DFT results

Formula; System; Functional; Remark; Result
the reaction Al(CH3)3* → Al(CH3)2* + CH3* on Al-terminated θ-CuAl2(001) precovered with 2.2 hfac per nm²; 1.83 nm² cell, hfac: hexafluoroacetylacetonate; rev-vdW-DF2; "this method missed its lab check on clean surfaces' barriers; the layer rearranges into a lower form than its reference; the surface itself rearranges; counts from the reactant's rearranged layer; the search may have missed a lower arrangement of the layer"; transition-state energy relative to the adsorbed reactant 0.55 eV
decomposition of surface-bound CO to atomic C and O on the silicon-terminated (111) facet of CoSi2; -; RPBE//rev-vdW-DF2; "the surface itself rearranges; a much lower path may exist"; "transition-state energy relative to the adsorbed reactant 2.54 eV; energy of the activated complex relative to the reactant in the gas phase 1.38 eV"
CCHCHCHCHCC(ads) → CCHCHCCHCC(ads) + H(ads) on the Mo(110) surface; -; RPBE//rev-vdW-DF2; -; transition-state energy relative to the adsorbed reactant 0.65 eV
surface decomposition of C2H5* to C2H4* + H* on the Si termination of TaSi2(10-12); -; r2SCAN+rVV10//rev-vdW-DF2; the same calculation in rev-vdW-DF2 missed its lab check; transition-state energy relative to the adsorbed reactant 1.18 eV
Ru(c-CH2CHCHCHCHCH)(C6H6)* → Ru(C6H6)* + c-CH2CHCHCHCHCH* on Ru(10-15); -; r2SCAN+rVV10//rev-vdW-DF2; the same calculation in rev-vdW-DF2 missed its lab check; transition-state energy relative to the adsorbed reactant 0.54 eV
elementary step cyclo[CH2CH2CH2CHCH]* → cyclo[CH2CH2CHCHCH]* + H* over Si-terminated IrSi(011) (lattice parameters b < a < c); -; r2SCAN+rVV10//rev-vdW-DF2; the same calculation in rev-vdW-DF2 missed its lab check; "transition-state energy relative to the adsorbed reactant 0.74 eV; energy of the activated complex relative to the reactant in the gas phase -0.71 eV"
the reaction Ni(iPr-dad)2* → Ni(iPr-dad)* + iPr-dad* on Al/Ni-terminated NiAl(110); iPr-dad: 1,4-diisopropyl-1,4-diazabutadiene; optB88-vdW//rev-vdW-DF2; "the same calculation in rev-vdW-DF2 missed its lab check; DFT didn't follow the whole path"; "transition-state energy relative to the adsorbed reactant 0.65 eV; energy of the activated complex relative to the reactant in the gas phase -0.73 eV"
reaction HMe-amd* → Me-amd* + H* on Ir(111); HMe-amd: N,N'-dimethylacetamidine, Me-amd: N,N'-dimethylacetamidinate; RPBE//rev-vdW-DF2; -; "transition-state energy relative to the adsorbed reactant 0.41 eV; energy of the activated complex relative to the reactant in the gas phase 0.06 eV"
the reaction CH3CHCH2* → CH3CHCH* + H* on Rh(211); -; rev-vdW-DF2; this method missed its lab check; "transition-state energy relative to the adsorbed reactant 0.45 eV; energy of the activated complex relative to the reactant in the gas phase -1.23 eV"
elementary step CHCHCCHCH* + * → CHCHCCH* + CH* on Cu(111); -; RPBE//rev-vdW-DF2; -; transition-state energy relative to the adsorbed reactant 2.10 eV
Ti(C6H6)2(a) → Ti(C6H6)(a) + C6H6(a) at the Al-terminated Al3Ti(110) surface; -; rev-vdW-DF2; "this method missed its lab check; DFT didn't follow the whole path"; "transition-state energy relative to the adsorbed reactant 0.93 eV; energy of the activated complex relative to the reactant in the gas phase 0.14 eV"
reaction CH2C* → CHC* + H* on Si-terminated ZrSi2(021) (axes c < a < b); -; optB88-vdW//rev-vdW-DF2; the same calculation in rev-vdW-DF2 missed its lab check; transition-state energy relative to the adsorbed reactant 1.01 eV